Simulation summary

| formula | case | theory | remark | result |
|---|---|---|---|---|
| atomic Cl adsorbed on Ru(0001), with a quarter layer of O in hcp hollows (2×2) | coverage 0.99 per nm² | r²SCAN+rVV10 | - | net Bader charge of the adsorbate -0.43 e; ΔΦ$_{ads}$ -0.07 eV; absolute Hirshfeld spin moment of the adsorbate 0.00 Bohr magnetons |
| adsorbed SiCl$_{2}$CH$_{3}$ on Mo(110) | - | rev-vdW-DF2 | some starts fell apart, so it may be short-lived | net Bader charge of the adsorbate -0.55 e; ΔΦ$_{ads}$ at an area of 1.12 nm² per adsorbate -0.38 eV; highest harmonic wavenumber of the adsorbate 3036 cm^-1 |